Simulation summary

r2SCAN+rVV10//rev-vdW-DF2 run on PH(a) → H(a) + P(a) dissociation step on the Al-terminated (001) facet of θ-CuAl2 (remark: not checked against measurements) finished: reaction energy (each species adsorbed separately) = -0.24 eV
PBE0-D3(BJ) run on the gas-phase reaction Ir(allyl)(CO)2 → Ir(CO)2 + allyl finished: shortest Ir-C distance to the leaving ligand in the reactant = 2.176 Å, longest Ir-C distance to the leaving ligand in the reactant = 2.191 Å, total Wiberg-Mayer bond order to the leaving ligand = 1.04, Bader charge on the leaving ligand in the reactant = -0.17 e, electronic dissociation energy to unrelaxed fragments = 457 kJ/mol